Calculated properties

crystal  space group  functional  result
SnBi2  No. 164  r²SCAN+rVV10  heat of formation 0.07 eV per atom
Ca2Hf3O8  No. 166  r²SCAN  net magnetization 0.00 μB per atom